DFT results

crystal	system	functional	remark	principal value of A(⁶⁹Ga) closest to zero [MHz]	⁶⁹Ga principal hyperfine coupling constant (second largest in magnitude) [MHz]	gallium-69 hyperfine parameter along the principal axis of strongest coupling [MHz]
GaN	N_Ga, charge -2, spin 1, about C1 symmetry, nucleus: Ga with 4 N at 1.84 to 2.01 Å, 2.79 Å from the atom with the most spin	HSE06	the state is in doubt; the ground state is unsure; the isotropic part lacks core polarization	-9.99	-12.0	-12.1